Computed values

- Ba5Te3I3 (C2/m): DFT (r2SCAN) root-mean-square Fermi velocity 4.63 10⁵ m/s, plasma frequency along a 1.68 eV, plasma frequency along b 2.30 eV, plasma frequency along c 1.67 eV
- Ti4Ir3 (P-1): DFT (r2SCAN) root-mean-square Fermi velocity 2.65 10⁵ m/s, plasma frequency along a 2.72 eV, plasma frequency along b 2.42 eV, plasma frequency along c 2.47 eV
- Sc2BiTe (P63/mmc): DFT (r2SCAN) root-mean-square Fermi velocity 3.87 10⁵ m/s, plasma frequency along a 3.23 eV, plasma frequency along b 3.23 eV, plasma frequency along c 2.72 eV
- BaAuP (P63/mmc): DFT (r2SCAN) root-mean-square Fermi velocity 3.94 10⁵ m/s, plasma frequency along a 1.21 eV, plasma frequency along b 1.21 eV, plasma frequency along c 0.60 eV
- TiAl3 (titanium trialuminide) (I4/mmm): DFT (r2SCAN) root-mean-square Fermi velocity 4.74 10⁵ m/s, plasma frequency along a 3.77 eV, plasma frequency along b 3.77 eV, plasma frequency along c 2.26 eV
- Ca2PdCu (P21/m): DFT (r2SCAN) root-mean-square Fermi velocity 6.37 10⁵ m/s, plasma frequency along a 3.47 eV, plasma frequency along b 5.04 eV, plasma frequency along c 4.03 eV
- YCoSi2 (Cmcm): DFT (r2SCAN) root-mean-square Fermi velocity 5.49 10⁵ m/s, plasma frequency along a 4.94 eV, plasma frequency along b 2.76 eV, plasma frequency along c 5.73 eV
- TiV2N (P4/nmm): DFT (r2SCAN) root-mean-square Fermi velocity 2.59 10⁵ m/s, plasma frequency along a 3.42 eV, plasma frequency along b 3.42 eV, plasma frequency along c 1.91 eV